MnBi (11$\bar{2}$0) (P6$_{3}$/mmc) (8.4 Å thick layer) was studied in WC, where its work function equals 4.1 eV.

Within PBEsol, the (100) surface of Ru2Si (Pnma) (7.9 Å film) is found to have a work function of 4.5 eV.

A (001) film of Co (~9 Å thick, outermost Co replaced by Ru) was studied in PBEsol, where its work function equals 5.2 eV.

The (100) surface of TiTaCo2Si2 (Pmn21) (3.6 Å film) was studied in PBE, where its work function equals 4.5 eV.